When a tetragonal Al2ZnNi3(110) slab in P4/mmm (8.1 Å thick) is calculated with DFT-LDA, the density of states within about 0.2 eV of the Fermi energy is 0.470 states/eV per atom.
When the Ta_{i}^{×} defect in trigonal NbTa4Ti3C4 in P3m1 (48-atom supercell) is calculated with SCAN+rVV10, the density of states within about 0.4 eV of the Fermi energy is 0.525 states/eV per atom.
We ran HSE on the Ba_{La} defect in rhombohedral Pd4La3 in R-3 (site fraction 1/12) and found that its density of states within about 0.4 eV of the Fermi energy is 0.469 states/eV per atom.
We ran HSE on hexagonal AlCoHf in P-62m and found that its computed E_g is 0.00 eV.
We ran mBEEF on a trigonal AlScN2(11-20) slab in P3m1 (5.0 Å thick) and found that its electron affinity (EA) is 2.43 eV.
When a trigonal GaIrSrO6(11-20) slab in P312 (5.1 Å thick) is calculated with DFT-LDA (remark: doubtful: it includes the strain energy of another functional's geometry), the surface energy per unit area is 0.93 J/m2.
We ran DFT-LDA on the (010) surface of BaAg in Pnma (7.3 Å film) and found that its computed E_g is 0.00 eV.
When the W_{U} defect in tetragonal UYO4 in I41/amd (site fraction 1/4) is calculated with HSE (remark: doubtful: the cell's symmetry or starting geometry may have kept it from a lower structure), the ΔE_sub is 7.11 eV.
When anti-CdI2-type Ta2C is calculated with r²SCAN, the unit-cell parameter a is 3.111 Å, the c is 4.941 Å, the theoretical density is 14.99 g/cm3, the average nearest-neighbor distance is 2.189 Å and the mean interatomic distance between tantalum and its 3 nearest neighbouring atoms is 2.189 Å. Measurements on it find a = 3.104, c = 4.939 Å (anti-CdI2 type, neutron powder diffraction) and a density of 15.1 g/cm³ (298 K).
We ran GGA-PBEsol on cubic Ba2PoMnO6 in Fm-3m (remark: not the ground state) and found that its heat of formation is -2.10 eV per atom.
We ran PET-OMAD-S (machine-learned potential) on monoclinic W3Ta4 in Cm and found that its average volume per atom is 16.7 A^3/atom.
We ran GGA-PBEsol on the Sc_{Ti} defect in cubic PtFeTiLi in F-43m (site fraction 1/8) and found that its unit-cell parameter a is 5.914 Å, its avg. dopant–NN distance (8 neighbors) is 2.631 Å and its per-atom volume change ΔV/V_0 is 1.753 %.
We ran GGA-PBEsol on the (001) surface of Cs3H2F in Immm (13.0 Å film) and found that its electron affinity (EA) is 0.74 eV.
We ran DFT-LDA on the Hg_{Tl} defect in a sheet of TlCaI3 (site fraction 1/6) (remark: doubtful) and found that its electron affinity (EA) is 4.81 eV.
We ran GGA-PBEsol on the Ga_{Sn} defect in tetragonal SnMg2SrSi in I4mm (site fraction 1/5) and found that its ΔE_sub is 0.15 eV.
When a rhombohedral CoAuO2(11-20) slab in R-3m (12.9 Å thick) is calculated with r2SCAN+rVV10, the vacuum work function is 4.95 eV.
When rhombohedral GaPtBa2 in R3m is calculated with r²SCAN, the unit-cell parameter a is 4.517 Å and the c is 26.55 Å.
We ran HSE on the Y_{Ti} defect in MgAgAs-type PtTiGe (site fraction 1/8) (remark: doubtful) and found that its net spin magnetization integrated over the cell is 0.250 μ_B and its maximum local spin moment is 0.029 μ_B.
When hexagonal In3Zr5 in P63/mcm is calculated with rMS-RPBEl, the density of states within about 0.4 eV of the Fermi energy is 1.027 states/eV per atom.
When the He_{i}^{×} defect in hexagonal Ni7Ti in P-6m2 (24-atom supercell) is calculated with BEEF-vdW, the density of states within about 0.4 eV of the Fermi energy is 1.369 states/eV per atom, the spin polarization near the Fermi level is -14.32 %, the net spin magnetization integrated over the cell is 2.397 μ_B and the maximum local spin moment is 0.226 μ_B.
When tetragonal Ni2TbGe2 in I4/mmm is calculated with PBEsol+DMFT, the max. long-lived d moment (PM state) is 0.081 μ_B, the max. instantaneous d moment is 0.989 μ_B and the effective mass enhancement is 1.220.
When ZrNb2VN4 in Imm2 is calculated with HSE (remark: doubtful: it includes the strain energy of another functional's geometry), the heat of formation is -1.33 eV per atom.
We ran r2SCAN+rVV10 on rock-salt ScSe in Fm-3m and found that its density of states within about 0.4 eV of the Fermi energy is 0.618 states/eV per atom.
We ran r²SCAN on orthorhombic Y4CaSrO8 in Amm2 and found that its elastic Debye temperature θ_D is 449.6 K.
We ran PBEsol+D3 on the As_{Te} defect in hexagonal In2TeSe in P-6m2 (x_As = 12.5%) and found that its computed energy gap between occupied and unoccupied states is 0.000 eV.
We ran r²SCAN on TiNbO4 in I41md and found that its heat of formation is -3.04 eV per atom.
We ran GGA-PBEsol on rhombohedral Ni4CaO8 in R-3m (remark: doubtful: the moment doesn't fit the electron count, so bands are partly filled on this k-mesh) and found that its density of states within about 0.4 eV of the Fermi energy is 0.615 states/eV per atom, its spin polarization near the Fermi level is 32.28 % and its maximum local spin moment is 1.234 μ_B.
We ran DFT-LDA on La6In2GaGe in F222 (remark: doubtful: the cell and its end members may not have kept one structure) and found that its energy of mixing ΔE_mix (reference states: La3InGa and La3InGe, both in space group Fmmm) is -2.458 meV/atom.
We ran r²SCAN on cubic Ca4H3F5 in P-43m and found that its heat of formation is -2.90 eV per atom.
We ran PET-OMat-S (machine-learned potential) on the Al_{Ti}^{×} defect in hexagonal AlPtTi in P63/mmc (36-atom supercell, elemental reference states) and found that its E_form is 0.55 eV.
When a (110) film of Sr2MgZn (about 14 Å thick (on the ordered crystal's own axes), with Cd for the outermost Zn) is calculated with r²SCAN, the density of states within about 0.2 eV of the Fermi energy is 0.823 states/eV per atom.
When the Mg_{Ag} defect in tetragonal Ag4La3Ba in P4/mmm (site fraction 1/16) is calculated with r²SCAN, the ΔE_sub is 0.39 eV.